With HISS, we obtain for Ti on Si's site next to a vacancy of Si in 4H-SiC [P63mc] (on the hexagonal site of Si and the quasi-cubic site of Si, net spin 2 μB at charge 0 and 3 μB at charge -1, in a metastable form at charge 0) (remark: the same atoms are lower as another defect; may be a broken-symmetry spin state; the spin is unsure; the pair isn't bound at some charges; such values missed their lab check) a lattice relaxation energy in charge state 0, starting from the relaxed structure of charge state -1 of 0.33 eV, a Huang-Rhys parameter for charge state 0, from the relaxed geometry of charge state -1 of 4.7, an effective phonon energy at charge 0, 0/-1 configuration coordinate of 61 meV, a lattice relaxation energy in charge state -1, starting from the relaxed structure of charge state 0 of 0.30 eV, a Huang-Rhys parameter for charge state -1, from the relaxed geometry of charge state 0 of 4.2 and an effective phonon energy at charge -1, 0/-1 configuration coordinate of 59 meV.